Computed values

formula, case, method, remark, result
"pyrrole adsorbed on amorphous Si2N2O with 1.7 NH2, 3.4 OH and 3.4 NH per nm²", "coverage 0.85 per nm², intact", r2SCAN+rVV10, "one small patch, and a learned potential made the glass; the surface is metastable, as it has a lower form", net Bader charge of the adsorbate 0.00 e; ΔE_vac on adsorption 0.37 eV
SiH(NMe2)3 adsorbed on bare C54-TiSi2(001), "coverage 0.64 per nm², intact", r2SCAN+rVV10, "the thin slab distorts; the surface is metastable, as it has a lower form", net Bader charge of the adsorbate -0.07 e; adsorbate-induced work function change -0.72 eV
Ni(CH2CHCH2)Cp adsorbed on Al/Ni-terminated NiAl(110) precovered with 12.8 Al per nm², 0.94 nm² cell, rev-vdW-DF2, -, net Bader charge of the adsorbate -0.02 e; change in work function due to adsorption -1.41 eV; highest harmonic vibrational frequency of the adsorbate 3149 cm^-1
"BH3(ads) on Si0.5Ge0.5(100)-(2×1)-H, with two H per dimer, one on each atom", "coverage 0.82 per nm², intact", r2SCAN+rVV10, one random arrangement of the alloy, net Bader charge of the adsorbate -0.04 e; ΔE_vac on adsorption 0.23 eV
"pyridine adsorbed on hydroxylated bixbyite Y2O3(111), with 3.1 bridging OH per nm²", "coverage 0.52 per nm², intact", r2SCAN+rVV10, -, net Bader charge of the adsorbate -0.03 e; ΔE_vac on adsorption -0.27 eV
Ge(100)-(2×1) with one Cl on each dimer atom and adsorbed CO, "coverage 0.78 per nm², intact", r2SCAN+rVV10, -, net Bader charge of the adsorbate 0.00 e; ΔE_vac on adsorption -0.01 eV
CH3CH2CH2CH2 adsorbed on the Al-terminated (110) surface of γ-TiAl, -, rev-vdW-DF2, -, net Bader charge of the adsorbate -0.76 e; Δφ on adsorption at 1.37 nm² per adsorbate 0.05 eV; highest harmonic vibrational frequency of the adsorbate 2996 cm^-1
TaCl5 on Si(111) terminated by one H atom per surface Si atom, "coverage 0.87 per nm², intact", r2SCAN+rVV10, -, net Bader charge of the adsorbate -0.08 e; ΔE_vac on adsorption 0.20 eV
NH2N adsorbate on W(110), -, rev-vdW-DF2, -, net Bader charge of the adsorbate -0.87 e; Δφ on adsorption at 1.14 nm² per adsorbate -0.66 eV; highest harmonic vibrational frequency of the adsorbate 3395 cm^-1
SiMe4 adsorbed on amorphous Si3N4 with 4.3 NH2 and 4.3 NH per nm², "coverage 0.86 per nm², intact", r2SCAN+rVV10, "one small patch, and a learned potential made the glass; the surface is metastable, as it has a lower form", net Bader charge of the adsorbate -0.02 e; ΔE_vac on adsorption 0.13 eV
"EtOH adsorbed on hydroxylated monoclinic ZrO2(-111), with 4.5 bridging OH per nm²", "coverage 0.75 per nm², intact", r2SCAN+rVV10, a bond of the surface opens, net Bader charge of the adsorbate 0.00 e; ΔE_vac on adsorption -0.21 eV
CH3O adsorbed on Ru(0001) precovered with 1.3 (EtCp) per nm², 1.59 nm² cell, rev-vdW-DF2, -, net Bader charge of the adsorbate -0.51 e; change in work function due to adsorption -0.21 eV; highest harmonic vibrational frequency of the adsorbate 2984 cm^-1